First-principles data

Compound; Symmetry; System; Theory; Remark; Result
Mg2CrCo3S8; No. 166; zinc atom occupying a cobalt lattice site, 1-in-6 replacement; GGA-PBEsol; "not the ground state; doubtful: the moment doesn't fit the electron count, so bands are partly filled on this k-mesh"; "net μ_spin per cell 5.222 Bohr magnetons; highest spin magnetic moment among all atomic sites 2.510 Bohr magnetons"
VPd3; Pm-3m; Be substituting for Pd, 1 in 24; GGA-PBEsol; doubtful; net μ_spin per cell 11.02 Bohr magnetons
AgSe2O5; No. 2; neutral vacant oxygen site (site 5 of 5), calculated in a cell of 32 atoms; optB88-vdW+U; -; "net μ_spin per cell 0.001 Bohr magnetons; highest spin magnetic moment among all atomic sites 0.001 Bohr magnetons"
tristrontium silicate; No. 130; indium atom occupying a silicon lattice site, 1-in-4 replacement; r²SCAN; -; "net μ_spin per cell 1 Bohr magnetons; highest spin magnetic moment among all atomic sites 0.258 Bohr magnetons"
FrRhF6; R-3; O substituting for F, 1 in 18; r²SCAN; -; "net μ_spin per cell 7 Bohr magnetons; highest spin magnetic moment among all atomic sites 1.181 Bohr magnetons"
In5Ga2As7; No. 160; neutral vacant arsenic site (site 3 of 7), calculated in a cell of 42 atoms; GGA-PBEsol; doubtful: it relaxed to a cell whose proportions differ from the given one's by over 8%; "net μ_spin per cell 0.555 Bohr magnetons; highest spin magnetic moment among all atomic sites 0.052 Bohr magnetons"
Co4B6O13; No. 217; neutral vacant boron site, calculated in a cell of 46 atoms; DFT-LDA; not the ground state; "net μ_spin per cell 27 Bohr magnetons; highest spin magnetic moment among all atomic sites 2.674 Bohr magnetons"
Sr4PbO5; No. 79; neutral copper interstitial defect, calculated in a cell of 30 atoms; HLE16; -; "net μ_spin per cell 1.001 Bohr magnetons; highest spin magnetic moment among all atomic sites 0.305 Bohr magnetons"
BaFeO6I; P312; neutral Ba interstitial, 27-atom cell; B1WC; not the ground state; "net μ_spin per cell 13 Bohr magnetons; highest spin magnetic moment among all atomic sites 4.090 Bohr magnetons"
KB2SbO6; No. 148; titanium atom occupying an antimony lattice site, 1-in-4 replacement; r²SCAN; -; "net μ_spin per cell 1 Bohr magnetons; highest spin magnetic moment among all atomic sites 0.091 Bohr magnetons"
BaCaO2; Pnma; Rb substituting for Ba, 1 in 8; r²SCAN; doubtful: the moment doesn't fit the electron count, so bands are partly filled on this k-mesh; "net μ_spin per cell 0.788 Bohr magnetons; highest spin magnetic moment among all atomic sites 0.193 Bohr magnetons"
delafossite CuAlO2; R-3m; Ru substituting for Al, 1 in 7; optB88-vdW; -; "net μ_spin per cell 1 Bohr magnetons; highest spin magnetic moment among all atomic sites 0.752 Bohr magnetons"
FeC6N6H8O2; No. 12; sulfur atom occupying a nitrogen lattice site (next to 2 C), 1-in-12 replacement; rVV10; doubtful: the cell isn't fully relaxed; "net μ_spin per cell 9 Bohr magnetons; highest spin magnetic moment among all atomic sites 3.566 Bohr magnetons"
plutonium trichloride; No. 176; neutral vacant plutonium site, calculated in a cell of 24 atoms; r²SCAN; -; "net μ_spin per cell 22 Bohr magnetons; highest spin magnetic moment among all atomic sites 4.532 Bohr magnetons"
GeCu2O4; C2/c; Ag substituting for Cu, 1 in 8; r2SCAN+rVV10; -; "net μ_spin per cell 2 Bohr magnetons; highest spin magnetic moment among all atomic sites 0.688 Bohr magnetons"
KRhSe2; No. 160; manganese atom occupying a rhodium lattice site, with 25% manganese; BEEF-vdW; -; "net μ_spin per cell 4 Bohr magnetons; highest spin magnetic moment among all atomic sites 3.895 Bohr magnetons"